Computed values

* amorphous W2N with one W atom replaced by Zr, site-averaged: PBEsol on r2SCAN geometries (remark: not checked against measurements; a learned potential made the glass; some hops differ from the host atom's; sites were chosen for an easy hop of the host's atom) impurity–vacancy binding energy with a neighboring V_W (positive values mean attraction) 0.46 eV